r2SCAN run on U3Si [Pm-3m] finished: electrons per atom (filled shells, U 6d) = 2.7, band centre from the Fermi level (filled shells, U 6d) = -2.33 eV, electrons per atom (filled shells, U 5f) = 3.0, band centre from the Fermi level (filled shells, U 5f) = -0.88 eV, electrons per atom (filled shells, Si 3p) = 2.2, band centre from the Fermi level (filled shells, Si 3p) = -2.68 eV
r²SCAN+rVV10 run on NaBiIn2Cl6 [P21/c] finished: electrons per atom (filled shells, Cl 3p) = 5.5, band centre from the valence band top (filled shells, Cl 3p) = -2.64 eV
r2SCAN run on SnNb3(PO4)6 [R3, No. 146] finished: electrons per atom (filled shells, P 3p) = 1.0, band centre from the valence band top (filled shells, P 3p) = -8.60 eV, electrons per atom (filled shells, O 2p) = 4.8, band centre from the valence band top (filled shells, O 2p) = -6.21 eV
r2SCAN run on YPt6Sb [P4/mmm] finished: electrons per atom (filled shells, Sb 5p) = 3.0, band centre from the Fermi level (filled shells, Sb 5p) = -5.97 eV
r²SCAN+rVV10 run on Ba3P [R-3m, No. 166] finished: electrons per atom (filled shells, Ba 5p) = 6.0, band centre from the Fermi level (filled shells, Ba 5p) = -14.42 eV, electrons per atom (filled shells, P 3p) = 5.0, band centre from the Fermi level (filled shells, P 3p) = -1.82 eV
r²SCAN+rVV10 run on ordered Hg0.5Cd0.5Se [I-42d, No. 122] finished: electrons per atom (filled shells, Hg 5d) = 10, band centre from the valence band top (filled shells, Hg 5d) = -6.42 eV, electrons per atom (filled shells, Cd 4d) = 10, band centre from the valence band top (filled shells, Cd 4d) = -8.10 eV, electrons per atom (filled shells, Se 4p) = 5.1, band centre from the valence band top (filled shells, Se 4p) = -2.27 eV
r2SCAN run on La4Ga2Sn5 [P2/m, No. 10] finished: electrons per atom (filled shells, Ga 4p) = 2.2, band centre from the Fermi level (filled shells, Ga 4p) = -2.59 eV, electrons per atom (filled shells, Sn 5s) = 1.4, band centre from the Fermi level (filled shells, Sn 5s) = -7.29 eV, electrons per atom (filled shells, Sn 5p) = 2.6, band centre from the Fermi level (filled shells, Sn 5p) = -2.36 eV
r2SCAN run on Sc4NiIr2 [R-3m, No. 166] finished: electrons per atom (filled shells, Sc 3d) = 1.9, band centre from the Fermi level (filled shells, Sc 3d) = -2.27 eV, electrons per atom (filled shells, Ni 3d) = 8.9, band centre from the Fermi level (filled shells, Ni 3d) = -1.85 eV, electrons per atom (filled shells, Ir 5d) = 8.2, band centre from the Fermi level (filled shells, Ir 5d) = -2.96 eV
r2SCAN run on SrNiIrGe2 [I-4m2] finished: electrons per atom (filled shells, Ni 3d) = 8.9, band centre from the Fermi level (filled shells, Ni 3d) = -2.29 eV, electrons per atom (filled shells, Ir 5d) = 8.2, band centre from the Fermi level (filled shells, Ir 5d) = -3.30 eV, electrons per atom (filled shells, Ge 4s) = 1.5, band centre from the Fermi level (filled shells, Ge 4s) = -9.27 eV
r²SCAN+rVV10 run on SrPdBi [P-6m2, No. 187] finished: electrons per atom (filled shells, Pd 4d) = 9.5, band centre from the Fermi level (filled shells, Pd 4d) = -2.57 eV, electrons per atom (filled shells, Bi 6s) = 1.8, band centre from the Fermi level (filled shells, Bi 6s) = -10.97 eV, electrons per atom (filled shells, Bi 6p) = 4.1, band centre from the Fermi level (filled shells, Bi 6p) = -2.39 eV
r2SCAN run on Sr2Ir2In [Immm] finished: electrons per atom (filled shells, Ir 5d) = 8.4, band centre from the Fermi level (filled shells, Ir 5d) = -2.09 eV, electrons per atom (filled shells, In 5s) = 1.4, band centre from the Fermi level (filled shells, In 5s) = -5.85 eV, electrons per atom (filled shells, In 5p) = 2.3, band centre from the Fermi level (filled shells, In 5p) = -2.56 eV
r2SCAN run on TiNbVSn [F-43m, No. 216] finished: electrons per atom (filled shells, Ti 3d) = 3.0, band centre from the Fermi level (filled shells, Ti 3d) = -1.74 eV, electrons per atom (filled shells, Nb 4d) = 4.5, band centre from the Fermi level (filled shells, Nb 4d) = -2.10 eV, electrons per atom (filled shells, V 3d) = 3.9, band centre from the Fermi level (filled shells, V 3d) = -1.70 eV
r2SCAN run on K2AgS8O26 [P-1, No. 2] finished: electrons per atom (filled shells, O 2p) = 4.7, band centre from the valence band top (filled shells, O 2p) = -3.53 eV
r²SCAN+rVV10 run on C14H13N3O7 [P-1, No. 2] finished: electrons per atom (filled shells, C 2p) = 2.7, band centre from the valence band top (filled shells, C 2p) = -4.57 eV, electrons per atom (filled shells, H 1s) = 0.6, band centre from the valence band top (filled shells, H 1s) = -5.81 eV, electrons per atom (filled shells, O 2p) = 4.5, band centre from the valence band top (filled shells, O 2p) = -3.55 eV
r2SCAN run on CrPd3Cu2 [Cmmm] finished: electrons per atom (filled shells, Cr 3d) = 4.9, band centre from the Fermi level (filled shells, Cr 3d) = -1.83 eV, electrons per atom (filled shells, Pd 4d) = 9.4, band centre from the Fermi level (filled shells, Pd 4d) = -2.92 eV, electrons per atom (filled shells, Cu 3d) = 9.8, band centre from the Fermi level (filled shells, Cu 3d) = -2.22 eV
r2SCAN run on BaCO3 [C2/m] finished: electrons per atom (filled shells, Ba 5p) = 6.0, band centre from the valence band top (filled shells, Ba 5p) = -10.74 eV, electrons per atom (filled shells, C 2p) = 1.4, band centre from the valence band top (filled shells, C 2p) = -5.73 eV, electrons per atom (filled shells, O 2p) = 4.9, band centre from the valence band top (filled shells, O 2p) = -2.95 eV